Computed values

## bare W(110), reaction Mo(cht)(CO)3 → Mo(cht)(CO)2* + CO* (Mo(cht)(CO)3 = tricarbonyl(cycloheptatriene)molybdenum) at a full inhibitor layer of acetic acid (bound by AcOH → C2H3O2* + ½ H2; 7.4 per nm²), less one molecule per cell,, 1.48 nm² cell
r2SCAN+rVV10 results
remark: an unconfirmed saddle
Bader charge on the reacting W atom in the transition state: 0.16 e
Bader charge on the reacting Mo atom in the transition state: 1.28 e
Bader charge on the reacting C atom in the transition state: 1.06 e